| Compound | Case | Functional | Remark | k_stretch(W–C) for the 4 nearest C atoms [eV/Å²] |
|---|---|---|---|---|
| diamond (carbon) | substitutional W (W(C)), charge -1, 1 unpaired electron | HSE | rough, as its electronic state depends on the k-points; the force constants are rough | 36.7 |